{"formula": "clean W(110)", "case": "surface W atom (bonded to 10 W, and to 2 C of the adsorbate; 0.1 Å below the adsorbate-free surface's top heavy atom) beside intact adsorbed hexafluorobutadiene, θ = 0.88 nm⁻²", "xc": "PBEsol ΔSCF on r²SCAN+rVV10 geometries", "remark": "its lab check passed, but had no case like this; at best metastable, as a reacted form is lower", "core-level W 4f7/2 binding energy (from the Fermi level, calibrated to one measured line) [eV]": 30.81, "core-level W 4f7/2 binding-energy shift (relative to the substrate's own line) [eV]": -0.58}